First-principles data

Formula; Symmetry; System; Theory; PBEsol phonon thermal conductivity in the c direction at 300 K from the Boltzmann transport equation [W/mK]; measured
Pb2P2Se6; P21/c; temperature: 300; DFT-PBEsol; 0.48; -
CaGaTi(PO4)3; R3c; temperature: 300; DFT-PBEsol; 1.60; -
clinopyroxene MgGeO3; C2/c; temperature: 300; DFT-PBEsol; 14.61; -
Cd4BeTe5; I-4; temperature: 300; DFT-PBEsol; 3.55; -
MgZnO2; P3m1; temperature: 300; DFT-PBEsol; 32.31; -
BeZnSi2As4; I-4; temperature: 300, grain: 20; DFT-PBEsol; 31.91; -
Ba3BiN; P63/mmc; temperature: 300; DFT-PBEsol; 2.34; -
wurtzite ZnO; P63mc; temperature: 300; DFT-PBEsol; 50.10; thermal conductivity 54 W/(m K) (single crystal, along c, 300 K)
PbFCl-type ZrOS; -; temperature: 300, grain: 20; DFT-PBEsol; 13.84; -
Sr3BiN; Pm-3m; temperature: 300; DFT-PBEsol; 2.92; -
TiGeO4; Cmmm; temperature: 300, grain: 20; DFT-PBEsol; 24.63; -
CaGa10O16; R3m; temperature: 300, grain: 20; DFT-PBEsol; 5.70; -